{"compound": "wurtzite Al₀.₆₇Sc₀.₃₃N(0001) grown on Pt(111) and capped with Pd(111), under short-circuit conditions", "system": "8 cation planes thick, ordered alloy with zigzag chains of the rarer cation, fcc Pt and fcc Pd strained to fit the film, abrupt single-domain model, polarized away from the top interface, planes counted from the interface that the polarization points away from", "method": "r²SCAN+rVV10", "remark": "not checked against measurements", "DOS at the Fermi level in cation layer 1 [per eV per cation]": 0.022, "DOS at the Fermi level in cation layer 2 [per eV per cation]": 0.0046, "DOS at the Fermi level in cation layer 3 [per eV per cation]": 0.00052, "DOS at the Fermi level in cation layer 4 [per eV per cation]": 0.00013, "DOS at the Fermi level in cation layer 5 [per eV per cation]": 0.00029, "DOS at the Fermi level in cation layer 6 [per eV per cation]": 0.00067}
{"compound": "MFM capacitor at 0 V (ferroelectric: tetragonal P4mm PbTiO₃ (001), both electrodes: Rh (001))", "system": "16 cation planes thick, ending in TiO2 below and PbO above, fcc Rh strained to fit the film, abrupt single-domain model, polarized away from the top interface, planes counted from the interface that the polarization points away from", "method": "r²SCAN+rVV10", "remark": "not checked against measurements", "DOS at the Fermi level in cation layer 1 [per eV per cation]": 0.18, "DOS at the Fermi level in cation layer 2 [per eV per cation]": 0.052, "DOS at the Fermi level in cation layer 3 [per eV per cation]": 0.011, "DOS at the Fermi level in cation layer 4 [per eV per cation]": 0.0028, "DOS at the Fermi level in cation layer 5 [per eV per cation]": 0.00078, "DOS at the Fermi level in cation layer 6 [per eV per cation]": 0.00021}